First-principles data

At the AM05 level, a neutral As vacancy (3-fold site) in Ba3Au2Zn2As4 (#164) (33-atom cell, μi = μi(pure element)) (remark: doubtful: it includes the strain energy of another functional's geometry) shows an E_form of 2.94 eV.

At the r²SCAN level, a (010)-oriented surface of TiV2C2 (#71) (film thickness 8.0 Å) shows a mean nearest-neighbour (NN) spacing of 1.990 Å, a slab thickness between the outermost nuclei of 6.199 Å and a shortest nearest-neighbor distance of 1.916 Å.

At the r²SCAN level, a neutral U-on-W antisite in U2W (I4/mmm) (27-atom cell) shows an average DOS within approximately ±0.4 eV of the Fermi level of 1.946 states/eV per atom.

At the HSE06 level, Nb substituting for Ti (site 2 of 3) in MgTi5Ni6 (C2/m) (1 in 10) shows an average DOS within approximately ±0.4 eV of the Fermi level of 0.572 states/eV per atom.

According to r2SCAN+SOC, a (110)-oriented surface of Pd3Se (#63) (film thickness 4.5 Å) has an average DOS within approximately ±0.2 eV of the Fermi level of 0.907 states/eV per atom.

According to HSE06, a (110)-oriented surface of MgPtCuIn (#216) (film thickness 4.5 Å) has a vacuum work function of 3.77 eV.

According to r²SCAN, a film, in (0001) orientation, of Ru4Co (~11 Å slab cut parallel to {111} of the cubic parent structure, with Fe occupying the outermost Ru sites) has an average DOS within approximately ±0.2 eV of the Fermi level of 1.431 states/eV per atom, a spin polarization near the Fermi level of -32.66 % and a max. atomic spin moment ms of 3.185 μB.

According to DD-RSH-CAM, a neutral At vacancy (next to 3 K and 3 Rb) in Rb2KAt3 (#164) (24 atoms per supercell) has a calculated widest gap in the density of states around EF of 3.471 eV, a calculated E_LUMO − E_HOMO of 1.205 eV, a net magnetic moment of the simulation cell (spin only) of 0.999 μB and a max. atomic spin moment ms of 0.009 μB.

At the r2SCAN+D3(BJ) level, a 2D slab of HfS2 (#166) (2L) shows an effective mass of electrons of 0.44 m₀.

According to PBEsol, a (10-10)-oriented surface of CoPt (#164) (film thickness 9.2 Å) (remark: doubtful: the cells may differ in a second way, such as a distortion that only some of them made, so their differences needn't come from the stated change) has a γ_surf of 2.02 J m⁻².

At the optB88-vdW level, Ge replacing Al in HfCu2Al (#194) (1-in-8 replacement) shows an average DOS within approximately ±0.4 eV of the Fermi level of 0.351 states/eV per atom.

At the GAM level, the (110) surface of YCrO4 (I41/amd) (10.0 Å film) shows a net magnetic moment μ of 0.17 μB/atom.

According to vdW-DF2, Sc replacing Nb in NbW6Mo (#123) (1-in-4 replacement) (remark: doubtful: it includes the strain energy of another functional's geometry) has a substitutional energy of 0.39 eV.

According to MACE-MPA-0 (machine-learned potential), CaCu4Al8 (#139) has an enthalpy of formation of -0.26 eV per atom.

At the optPBE-vdW level, Na replacing Nb in M-YNbO4 (1-in-4 replacement) shows a substitutional energy of 11.95 eV.

According to PBEsol, CuSnSb2 (I-42d) has an average DOS within approximately ±0.2 eV of the Fermi level of 0.509 states/eV per atom, a G_VRH of 7.68 GPa, an E_Hill of 22.01 GPa, a C11 of 59.34 GPa, a C12 of 55.25 GPa and a C13 of 50.31 GPa.

According to HSE06, a (010)-oriented surface of In2PAs (#8) (film thickness 4.2 Å) has a calculated electronic band gap of 2.32 eV.

According to HISS, a 2D slab of SiP (#166) (3L) has an IP of 5.93 eV.

According to r²SCAN, S replacing I (site 4 of 4) in CsFeI4 (#14) (1-in-16 replacement) (remark: not the ground state) has a net magnetic moment of the simulation cell (spin only) of 19 μB and a max. atomic spin moment ms of 3.774 μB.

According to PBEsol, Au9CuAg2 (#65) has an average DOS within approximately ±0.4 eV of the Fermi level of 0.269 states/eV per atom, a G_VRH of 31.04 GPa, an E_Hill of 87.61 GPa, a maximum phonon frequency at Γ (simulation cell) of 173.9 cm^-1, an excess enthalpy over a mechanical mixture of P4/mmm Au3Cu and P4/mmm Au3Ag of 15.34 meV atom⁻¹ and a polycrystalline Poisson's ratio ν (Hill average) of 0.411.

According to rMS-RPBEl, In replacing Cr in A15 Cr3Si (1-in-24 replacement) has an average DOS within approximately ±0.4 eV of the Fermi level of 0.719 states/eV per atom.

According to PBEsol, Sc4In3N7 (R3) has a G_VRH of 118.8 GPa, an E_Hill of 296.8 GPa, a C11 of 368.5 GPa and a C12 of 120.0 GPa.

According to r2SCAN+rVV10, a 2D slab of Hf3TiS4Se4 (#8) (thickness 1 layer) has an effective mass of electrons of 0.50 m₀.

At the r²SCAN level, a (010)-oriented surface of Ga2Al2AsSb3 (#8) (film thickness 6.4 Å) shows an EA of 4.77 eV.

According to PBEsol, Ag2GaSnSe4 (#82) has an average DOS within approximately ±0.4 eV of the Fermi level of 0.303 states/eV per atom.

At the PBEsol level, Ga replacing Si in PuRh2Si2 (#139) (1-in-10 replacement) (remark: not the ground state) shows a lattice constant a of 4.010 Å, a length of lattice vector c of 10.09 Å, a mean distance between the dopant and its 5 nearest neighbours of 2.468 Å and a change in cell volume per atom of 0.881 %.

According to HSE06, Fe replacing Ca in CaCuO2 (#123) (1-in-8 replacement) (remark: doubtful: the k-mesh, or the interpolation on it, may be too coarse) has a net magnetic moment of the simulation cell (spin only) of 1.997 μB.

At the SevenNet-l3i5 (machine-learned potential) level, Cu4TlIn3Te8 (#5) shows a speed of sound (shear waves, polycrystal) of 1.621 km/s and a Debye characteristic temperature from elastic data of 171.4 K.

At the AM05 level, CdSiO3 (#148) shows an enthalpy of formation of -2.13 eV per atom. Experiment gives CdSiO3 (phase not stated) a formation enthalpy of -283.9 kcal/mol (298 K).

At the HSE06 level, a neutral La vacancy in La3HfSb5 (#193) (36-atom cell, μi = μi(pure element)) (remark: doubtful: it includes the strain energy of another functional's geometry) shows an E_form of 4.65 eV.

At the SOGGA11 level, a neutral Si vacancy in Y3NiGa3Si2 (P31m) (27-atom cell, from the pure elements) (remark: doubtful: it includes the strain energy of another functional's geometry) shows an E_form of 0.99 eV.

At the PBEsol level, Mg2HgZnSeS3 (Cm) shows a mean Se–neighbor distance (4 nearest neighbors) of 2.544 Å and a mean S–neighbor distance (4 nearest neighbors) of 2.446 Å.